Calculated properties

crystal  space group  system  functional  remark  result
orthorhombic perovskite PbZrO3  Pbam  silver in an interstitial position, with the pure elements as reservoirs  DFT-HSE06  a lower state may be missing; not checked against measurements  formation energy (E_F = E_g/2) 2.40 eV; favoured charge state with the Fermi energy at the middle of the band gap 1 e; E_f(q = +3, E_F = E_VBM) -0.95 eV; E_f(q = +1, E_F = E_VBM) 0.44 eV; E_f(q = -1, E_F = E_VBM) 7.23 eV
rock-salt PbS  -  rhenium substitutional on lead, with the pure elements as reservoirs  r2SCAN+rVV10 with HSE06 band edges  not checked against measurements  formation energy (E_F = E_g/2) 2.40 eV; favoured charge state with the Fermi energy at the middle of the band gap 2 e
MgZn7Se8  F-43m  nickel substitutional on zinc, an ordered alloy, on the 24g site with 4 Se neighbours at a mean 2.46 Å, with the pure elements as reservoirs  DFT-HSE06  a hybrid suits this metal reservoir poorly; not checked against measurements  formation energy (E_F = E_g/2) 0.86 eV; favoured charge state with the Fermi energy at the middle of the band gap 0.00 e; E_f(q = 0, E_F = E_VBM) 0.86 eV; E_f(q = -1, E_F = E_VBM) 2.75 eV
t-Te  -  substitutional silicon impurity, with the pure elements as reservoirs  DFT-HSE06  an unsure finite-size correction; not checked against measurements  formation energy (E_F = E_g/2) 0.99 eV
luzonite Ga3AlAs4  P-43m  iron substitutional on aluminum, an ordered alloy, with the pure elements as reservoirs  rev-vdW-DF2 with HSE06 band edges  not checked against measurements  formation energy (E_F = E_g/2) 2.15 eV; favoured charge state with the Fermi energy at the middle of the band gap -1 e
GaAl3P4  P-43m  Sb on Ga's site, an ordered alloy, with the pure elements as reservoirs  rev-vdW-DF2 with HSE06 band edges  not checked against measurements  formation energy (E_F = E_g/2) 2.49 eV; favoured charge state with the Fermi energy at the middle of the band gap 1 e
InAl7N8  Cm  manganese in an interstitial position, an ordered alloy, with the pure elements as reservoirs  r2SCAN with HSE06 band edges  a lower state may be missing; not checked against measurements  formation energy (E_F = E_g/2) 3.90 eV; favoured charge state with the Fermi energy at the middle of the band gap 2 e
ScAl7N8  Cm  lithium in an interstitial position, an ordered alloy, with the pure elements as reservoirs  rev-vdW-DF2 with HSE06 band edges  a lower state may be missing; not checked against measurements  formation energy (E_F = E_g/2) 0.66 eV; favoured charge state with the Fermi energy at the middle of the band gap 1 e
Al2SbAs  P-4m2  fluorine substitutional on antimony, an ordered alloy, with the pure elements as reservoirs  r2SCAN+rVV10 with HSE06 band edges  not checked against measurements  formation energy (E_F = E_g/2) -2.65 eV; favoured charge state with the Fermi energy at the middle of the band gap 0.00 e
Pb2ZrTiO6  R3m  Sc on Pb's site, on the 3a site with 9 O neighbours at a mean 2.77 Å, with the pure elements as reservoirs  DFT-HSE06  a hybrid suits this metal reservoir poorly; not checked against measurements  formation energy (E_F = E_g/2) -4.85 eV; favoured charge state with the Fermi energy at the middle of the band gap 1 e; E_f(q = +1, E_F = E_VBM) -6.81 eV
InAl3P4  P-43m  zirconium substitutional on indium, an ordered alloy, with the pure elements as reservoirs  DFT-HSE06  a hybrid suits this metal reservoir poorly; not checked against measurements  formation energy (E_F = E_g/2) -0.15 eV; favoured charge state with the Fermi energy at the middle of the band gap 1 e; E_f(q = +1, E_F = E_VBM) -1.35 eV; E_f(q = 0, E_F = E_VBM) 0.36 eV
2H-MoSe2  P63/mmc  lithium substitutional on molybdenum, with the pure elements as reservoirs  rev-vdW-DF2 with HSE06 band edges  not checked against measurements  formation energy (E_F = E_g/2) 3.22 eV; favoured charge state with the Fermi energy at the middle of the band gap -1 e